Calculated properties

compound	symmetry	functional	result
Mg2LaNbO6	R3	PBEsol	length of lattice vector a 5.378 angstrom; lattice parameter c 14.25 angstrom; theoretical density 5.253 g/cm3; mean nearest-neighbour distance 2.018 angstrom
NiCo	Pm-3m	r2SCAN	theoretical density 8.905 g/cm3; mean nearest-neighbour distance 2.424 angstrom; length of lattice vector a 2.799 angstrom; ⟨d⟩ from the Co site to its 8 NNs 2.424 angstrom